PET-OMat-S (machine-learned potential) gives trigonal In3Ga5N8 (P3m1, trigonal) a formation energy from the elements of -0.2 eV/atom.
DFT-HSE06 predicts that a 2D sheet of rhombohedral GeSb2Se2Te2 (R3m, rhombohedral) (1 ML) (remark: doubtful: the gap is so narrow that the bands may be crossed or inverted) has a computed direct band gap of 0.061 eV.
DFT-PBEsol predicts that the (110) surface of NbFeSb (F-43m) (6.2 Å film) has a surface energy per unit area of 2.2 J/m^2.
DFT-PBE gives orthorhombic TiGe3O8 (Immm, orthorhombic) a formation energy from the elements of -1.9 eV/atom.
MACE-MPA-0 (machine-learned potential) gives a neutral H interstitial in rock-salt LaSb (Fm-3m) (32-atom cell, Sb-rich) a ΔEf of 0.5 eV.
DFT-HSE06 predicts that monoclinic HfSnS2Se2 (Pm, monoclinic) has a computed direct band gap of 1.155 eV.
DFT-PBEsol gives orthorhombic W3Mo2 (Fmmm, orthorhombic) a density of states within about 0.2 eV of the Fermi energy of 0.505 states/eV per atom.
DFT-PBE predicts that the (110) surface of MoAs (I41md) (7.1 Å film) has a density of states within about 0.2 eV of the Fermi energy of 0.957 states/eV per atom.
rev-vdW-DF2 gives a niobium substitutional on tungsten in hexagonal WMoTe4 (P-6m2, hexagonal) (substituted fraction x = 1/4) an a-axis lattice constant of 3.552 Å, a unit cell dimension c of 14.00 Å, an average distance from the impurity site to the 6 nearest atoms of 2.786 Å and a lattice volume change on a per-atom basis of 0.372 %.
MACE-MPA-0 (machine-learned potential) predicts that BaSrAl4Ga4 (C2/m) has a volume per atom of 22 Å³ per atom.
DFT-PBE predicts that a scandium substitutional on tantalum (8-fold site) in hexagonal Ta5Si3 (substituted fraction x = 1/20) has a density of states within about 0.4 eV of the Fermi energy of 0.652 states/eV per atom.
DFT-PBEsol predicts that the neutral hydrogen interstitial in B4 MgO (36-atom supercell) has a greatest distance moved by any host atom of 0.781 Å.
DFT-PBEsol predicts that wurtzite SiGe (P6_3mc, hexagonal) has a hole effective mass mh* harmonically averaged over directions of 0.173 m_e.
PBE0@PBE predicts that a 2D sheet of tetragonal AuBr (P4_2/ncm, tetragonal) (4 monolayers) has an ionisation energy of 6.2 eV.
vdW-DF-cx predicts that Ni substituting for Rh in Rh2O3 (R-3c) (1 in 16) (remark: doubtful: it includes the strain energy of another functional's geometry) has a ΔE_sub of -0.3 eV.
PET-MAD-S 1.6 (machine-learned potential) gives monoclinic Si2Ge3C7 (Cm, monoclinic) a Debye temperature ΘD from the average sound velocity of 586.4 K.